Calculations on ZnGaInO4 (0001) in R3m (cation-ordered R3m structure, 17.2 Å slab, relaxed in the 1×1 cell, cut between atomic planes 1.96 Å apart, with O outermost on one side and Ga and O on the other, on the side cut with O outermost, for the O atom 2.36 Å below the outermost atom) with r2SCAN (remark: a lower structure may be missing; may depend on the slab's thickness) yield a z − z_bulk (z along the outward surface normal) of -0.04 Å, an in-plane displacement from the bulk position of 0.00 Å, a Bader effective charge Q of -1.27 e, a closest O-Zn contact of 2.045 Å and a local magnetic moment of 0.03 μ_B.